DFT results

Q: What does rev-vdW-DF2 give for the surface reaction SiH₃SiH₂SiH₂_ads → SiH₃SiH₂_ads + SiH₂_ads on tetragonal WSi₂(112), Si termination?
A: The Si-Si distance in the transition state (breaking bond) is 2.41 Å, the magnitude of the transition state's imaginary frequency (rigid slab) is 97 cm-1, the net Bader charge on the adsorbate in the transition state is 0.01 e and the zero-point correction to the forward barrier is -0.02 eV.

Task: estimate the rev-vdW-DF2 result for decomposition of adsorbed SiH₃SiH₂ to adsorbed SiH₃ and adsorbed SiH₂ on the Mo(111) surface.
Answer: Si-Si distance in the transition state (breaking bond) 2.65 Å, magnitude of the transition state's imaginary frequency (rigid slab) 143 cm-1, net Bader charge on the adsorbate in the transition state -0.71 e and zero-point correction to the forward barrier -0.04 eV

Q: What does rev-vdW-DF2 give for scission of surface-bound Si₂ to 2 surface-bound Si atoms on the Al/Co termination of CoAl(110)?
A: The Si-Si distance in the transition state (breaking bond) is 2.69 Å, the magnitude of the transition state's imaginary frequency (rigid slab) is 5 cm-1, the net Bader charge on the adsorbate in the transition state is -0.14 e and the zero-point correction to the forward barrier is -0.01 eV.

Q: What does rev-vdW-DF2 give for the reaction Si2* → 2 Si* on Ir(111) (remark: an earlier saddle may be higher; a reactant or product has no intact minimum)?
A: The Si-Si distance in the transition state (breaking bond) is 3.55 Å, the magnitude of the transition state's imaginary frequency (rigid slab) is 109 cm-1 and the net Bader charge on the adsorbate in the transition state is 1.87 e.